Calculated properties

RPBE run on Nb4AlC2 (130) surface (space group Cmcm, No. 63) finished: RPBE adsorption energy of H = -1.15 eV
RPBE run on Hf3AlC (010) surface (space group Cmcm, No. 63) finished: RPBE adsorption energy of H = -0.502 eV
RPBE run on YPdSn (101) surface (space group Pnma, No. 62) finished: RPBE adsorption energy of H = -0.39 eV
RPBE run on Hf5Ge3 (space group P63/mcm, No. 193) (remark: −1.22 eV and −1.11 eV on other faces) finished: RPBE adsorption energy of H = -1.361 eV